With GGA-PBE, we obtain for Ga2AlInO6 (R3, #146) (remark: doubtful) a directional harmonic mean hole mass ⟨1/mh*⟩⁻¹ of 1.492 m_0.
With mBJ, we obtain for YSc5N6 (P2/m, #10) a directional harmonic mean hole mass ⟨1/mh*⟩⁻¹ of 0.383 m_0.
Calculations on In2Al3Sb5 (Imm2, #44) with r²SCAN yield a directional harmonic mean hole mass ⟨1/mh*⟩⁻¹ of 0.294 m_0.
Calculations on a sheet of In2TeSe (R3m) (2 layers) with PBE+D3(BJ) yield a directional harmonic mean hole mass ⟨1/mh*⟩⁻¹ of 1.575 m_0.
With GGA-PBEsol, we obtain for Li3Ga2AlO6 (C2/m) a directional harmonic mean hole mass ⟨1/mh*⟩⁻¹ of 1.605 m_0, a Hill-averaged shear modulus GH of 88.58 GPa and a Young's modulus E in the Hill approximation of 219.0 GPa.
Calculations on Mg2Cd4SSe5 (P3m1, #156) with GGA-PBEsol yield a directional harmonic mean hole mass ⟨1/mh*⟩⁻¹ of 0.318 m_0.
With LDA, we obtain for Cd2Zn2SnGeO8 (Pmm2, #25) (remark: doubtful) a directional harmonic mean hole mass ⟨1/mh*⟩⁻¹ of 2.500 m_0.
Calculations on BiSeI (Pnma, #62) with MS2 yield a directional harmonic mean hole mass ⟨1/mh*⟩⁻¹ of 0.899 m_0.